Simulation summary

Within DFT-LDA, tetragonal Mg2Sc2Nb in I4/mmm (remark: doubtful: it includes the strain energy of another functional's geometry) is found to have a formation enthalpy of 0.0 eV per atom.
trigonal Sb3Ga3N5As in P3m1 was studied in hybrid DFT (HSE06), where its calculated band gap Eg equals 0.0 eV.